Calculated properties

With scalar-relativistic r2SCAN, we obtain for a single gas-phase pair of neutral Zr and Cd atoms (in the lowest electronic state located) a HOMO energy at 1.3 Å of -3.82 eV, a HOMO energy at 1.4 Å of -3.63 eV, a HOMO energy at 1.5 Å of -3.37 eV, a HOMO energy at 1.6 Å of -3.98 eV, a HOMO energy at 1.8 Å of -3.90 eV and a HOMO energy at 2 Å of -3.87 eV.
Calculations on polar orthorhombic (Pca21) HfO2 with Gd on 6.25% of the cation sites, Sc on 6.25% of the cation sites and compensating vacancies on 3.12% of the O sites (stress-free, one quasi-random Hf28Gd2Sc2O62 cell, uniform polarization reversal with the polar and spacer layers swapping roles) with HSE06 on r2SCAN+rVV10 geometries (remark: not checked against measurements) yield a polarization switching barrier of 42.7 meV per formula unit.
With hybrid DFT (HSE06), we obtain for a boron dopant on a silicon site in alpha-quartz silica (total spin moment of 2 μB in the +1 charge state and 1 μB in the 0 charge state, with a metastable structure in the 0 charge state) (remark: the same atoms are lower as another defect; such energies were too low in their lab check) a vertical emission energy for radiative electron capture at charge state +1 of 6.14 eV and a Franck-Condon photoionization energy for hole release from charge +1 of 1.68 eV.
With r2SCAN+rVV10, we obtain for the band of the Si-H stretch of SiH bonded to three Si (2 modes per cell) at the reacting site before the step SiH2CH3* → SiH* + CH4(g) (at two bonded surface atoms (Si-SiH2CH3 and Si-H)) on otherwise H-terminated Si(110) (cell area 1.3 nm²) (remark: not checked against measurements; this method's intensities are noisy on Si and Ge, and weak ones by twofold or more) an IR intensity per cell with the field normal to the surface of 13 km/mol.
With harmonic transition-state theory on RPBE//rev-vdW-DF2, we obtain for the reaction WOF2* → WF2* + O* on Si-terminated tetragonal WSi2(112) a log10 k_fwd (s⁻¹) at 200 °C of 4.7, a log10 k_fwd (s⁻¹) at 300 °C of 6.1, a log10 k_fwd (s⁻¹) at 400 °C of 7.1 and a log10 of the reactive sticking probability at 300 °C of 0.0.
Calculations on the reaction O-H* + O-ZnEt* → (O)2Zn* + C2H6 (later ligand exchange; following O-H* + ZnEt2 → O-ZnEt* + C2H6; the grafted Zn is bonded to two O of the surface) on amorphous InGaZnO4 with 6.9 OH per nm² (1.16 nm² cell) with r2SCAN+rVV10 (remark: one patch of a glass that a learned potential made) yield a ZPVE correction to the activation barrier of -0.13 eV.
With optB88-vdW//rev-vdW-DF2, we obtain for the reaction NO* → N* + O* on Sc/Si-terminated ScSi(010) (axes c < a < b) (remark: the same calculation in rev-vdW-DF2 missed its lab check) an activation energy (Ea) relative to the adsorbed reactant state of 0.00 eV.
Calculations on an O atom (bonded to H and C; donating an H bond to F) of intact adsorbed HCOOH on amorphous Al2O3 with 7.2 F per nm² (coverage 0.90 per nm²) with r2SCAN on r2SCAN+rVV10 geometries (remark: one small patch, and a learned potential made the glass; the surface is metastable, as it has a lower form) yield a Bader atomic charge q(O) in the electronic ground state of -1.23 e.